{"compound": "SiSbSeS glass (atomic ratio Si:Sb:Se:S = 10:28:57:5)", "method": "r2SCAN", "remark": "a learned potential made the glass", "static dielectric constant": 15.9}
{"compound": "GaSiSeS glass (atomic ratio Ga:Si:Se:S = 25:25:22:28)", "method": "r²SCAN with HSE06's shift", "remark": "a learned potential made the glass", "refractive index at a wavelength of 1550 nm": 2.590}
{"compound": "amorphous Si53Al19Mg18Zr10 oxynitride with 18% N", "method": "r²SCAN with HSE06's shift", "remark": "a learned potential made the glass", "computed optical band gap (Tauc) [eV]": 4.57, "refractive index at a wavelength of 633 nm": 1.708}
{"compound": "AsSbTeSe glass (atomic ratio As:Sb:Te:Se = 28:8:40:24)", "method": "r²SCAN with HSE06's shift", "remark": "a learned potential made the glass", "refractive index at a wavelength of 1550 nm": 3.907}
{"compound": "non-crystalline FeTaB (atomic ratio Fe:Ta:B = 66:6:28)", "method": "r2SCAN", "remark": "a learned potential made the glass", "volumetric mass density [g cm⁻³]": 8.184, "mean coordination": 12.1, "average distance between bonded atoms [Å]": 2.446, "formation energy per atom [eV per atom]": -0.0369}
{"compound": "amorphous Ga25Si15Se32S28", "method": "r2SCAN", "remark": "a learned potential made the glass", "static dielectric constant": 8.90}
{"compound": "Si–Ca–B–O–N glass (25.4 at.% Si, 7.5 at.% Ca, 4.5 at.% B, 57.6 at.% O and 5 at.% N)", "method": "r2SCAN", "remark": "a learned potential made the glass", "static dielectric constant": 5.75}
{"compound": "As2Sb5S3 glass", "method": "r²SCAN with HSE06's shift", "remark": "a learned potential made the glass", "refractive index at a wavelength of 1550 nm": 4.525}
{"compound": "amorphous Hf66Al19Zr15 oxynitride with 50% N", "method": "r²SCAN with HSE06's shift", "remark": "a learned potential made the glass", "computed optical band gap (Tauc) [eV]": 3.27, "refractive index at a wavelength of 633 nm": 2.423}
{"compound": "Ge28.8Al5.5O65.8 glass", "method": "r²SCAN+rVV10", "remark": "a learned potential made the glass", "volumetric mass density [g cm⁻³]": 3.645, "Young's modulus E [GPa]": 52.6, "average cation coordination number": 4.13, "average distance between bonded atoms [Å]": 1.756, "formation energy per atom [eV per atom]": -1.90}
{"compound": "GaAsTeSe glass (atomic ratio Ga:As:Te:Se = 10:40:17.5:32.5)", "method": "a learned potential", "volumetric mass density [g cm⁻³]": 4.751, "number density of atoms [atoms/nm³]": 33.68, "mean coordination number ⟨r⟩": 2.689}
{"compound": "SiTe3 glass", "method": "r²SCAN with HSE06's shift", "remark": "a learned potential made the glass", "refractive index at a wavelength of 1550 nm": 3.276}
{"compound": "GeAsSbTe glass (atomic ratio Ge:As:Sb:Te = 6:44:13:37)", "method": "r²SCAN+rVV10", "remark": "a learned potential made the glass", "volumetric mass density [g cm⁻³]": 5.422, "Young's modulus E [GPa]": 24.4, "mean coordination": 2.77, "average distance between bonded atoms [Å]": 2.650, "formation energy per atom [eV per atom]": 0.0794}
{"compound": "Si23.6B6Al5.6O64.7 glass", "method": "r²SCAN+rVV10", "remark": "a learned potential made the glass", "volumetric mass density [g cm⁻³]": 2.222, "Young's modulus E [GPa]": 62.3, "average cation coordination number": 3.86, "average distance between bonded atoms [Å]": 1.609, "formation energy per atom [eV per atom]": -2.91}
{"compound": "Ta15.7Nb12.9O71.4 glass", "method": "r²SCAN+rVV10", "remark": "a learned potential made the glass", "volumetric mass density [g cm⁻³]": 5.713, "Young's modulus E [GPa]": 71.9, "average cation coordination number": 5.55, "average distance between bonded atoms [Å]": 1.954, "formation energy per atom [eV per atom]": -2.93}
{"compound": "Zr17.5Bi9.8Ti7.7O65 glass", "method": "r²SCAN with HSE06's shift", "remark": "a learned potential made the glass", "computed optical band gap (Tauc) [eV]": 3.96, "refractive index at a wavelength of 633 nm": 2.297}
{"compound": "amorphous Zn64W20In16 oxide", "method": "r²SCAN with HSE06's shift", "remark": "a learned potential made the glass", "refractive index at a wavelength of 633 nm": 2.012}
{"compound": "Bi15.6Pb15.2Ti10.2O59 glass", "method": "r²SCAN+rVV10", "remark": "a learned potential made the glass", "volumetric mass density [g cm⁻³]": 7.644, "Young's modulus E [GPa]": 49.1, "average cation coordination number": 4.97, "average distance between bonded atoms [Å]": 2.234, "formation energy per atom [eV per atom]": -1.90}
{"compound": "amorphous Si oxynitride with 14% N", "method": "r2SCAN", "remark": "a learned potential made the glass", "static dielectric constant": 4.43}
{"compound": "Al–Si–O–N glass (25.4 at.% Al, 16.9 at.% Si, 28.8 at.% O and 28.8 at.% N)", "method": "r²SCAN with HSE06's shift", "remark": "a learned potential made the glass", "computed optical band gap (Tauc) [eV]": 5.11, "refractive index at a wavelength of 633 nm": 1.846}
{"compound": "Zr–La–Hf–O–N glass (19.8 at.% Zr, 11.5 at.% La, 8.3 at.% Hf, 33.8 at.% O and 26.5 at.% N)", "method": "r2SCAN", "remark": "a learned potential made the glass", "static dielectric constant": 28.3}
{"compound": "B–Si–Al–O–N glass (28.1 at.% B, 8.3 at.% Si, 7.5 at.% Al, 28 at.% O and 28 at.% N)", "method": "r²SCAN+rVV10", "remark": "a learned potential made the glass", "volumetric mass density [g cm⁻³]": 2.345, "Young's modulus E [GPa]": 103, "average cation coordination number": 3.36, "average distance between bonded atoms [Å]": 1.570, "formation energy per atom [eV per atom]": -1.79}
{"compound": "GeSbSe glass (atomic ratio Ge:Sb:Se = 23:21:56)", "method": "r²SCAN with HSE06's shift", "remark": "a learned potential made the glass", "refractive index at a wavelength of 1550 nm": 3.221}
{"compound": "Hf–Lu–O–N glass (27.5 at.% Hf, 12.9 at.% Lu, 29.8 at.% O and 29.8 at.% N)", "method": "r2SCAN", "remark": "a learned potential made the glass", "static dielectric constant": 20.0}